Computed values

| compound | symmetry | case | functional | remark | result |
|---|---|---|---|---|---|
| Rb<sub>4</sub>HClBr<sub>2</sub> | #10 | [001] axis strained uniaxially by -1% | DFT (PBEsol) | - | volume 35.6 Å³/atom |
| Zr3Sc3Ru2Au4 | I4/mmm | - | AM05 | - | density of states within about 0.4 eV of the Fermi level 0.793 states/eV per atom |
| W<sub>2</sub>TaSi<sub>6</sub> | #69 | - | rMS-RPBEl | doubtful: it includes the strain energy of another functional's geometry | formation energy -0.34 eV/atom |
| Lu<sub>2</sub>In | #194 | - | optB88-vdW | doubtful: it includes the strain energy of another functional's geometry | formation energy -0.32 eV/atom |
| WTi<sub>5</sub>C<sub>3</sub>N<sub>3</sub> | #99 | - | PET-MAD-S 1.6 (machine-learned potential) | - | elastic constant C44 121.7 GPa; Poisson's ratio (Hill average) 0.257; longitudinal speed of sound in a polycrystal 8.317 km/s; transverse speed of sound in a polycrystal 4.756 km/s; elastic Debye temperature 732.5 K |
| ordered Ba<sub>0.25</sub>Ca<sub>0.75</sub>Ge<sub>2</sub> | #155 | [0001] axis strained uniaxially by -3% | DFT (PBEsol) | without LO-TO splitting | highest zone-center phonon frequency 253 cm-1 |
| VNbCSn | #187 | - | DFT (PBEsol) | - | formation energy -0.48 eV/atom |
| zinc-blende aluminium nitride | - | (001) plane strained biaxially by +1% | MEAM (force field) | - | energy relative to the unstrained cell 1.132 meV/atom; mean in-plane stress, positive in tension 1.686 GPa |